Calculated properties

perovskite SrHfO3 with 1 La for Sr and 1 K for Sr in 8 formula units (lowest arrangement found, stress-free, space group Pm, pseudocubic axes a ≤ b ≤ c) was studied in DFT (LDA) (remark: not checked against measurements; includes local shifts around the defects), where its average polar displacement of Hf along a equals 0.000 Å, its average Hf polar off-centering along b equals 0.008 Å, its site-averaged Hf polar displacement δc equals 0.016 Å and its ionic polarization calculated from formal charges equals 4.3 μC/cm².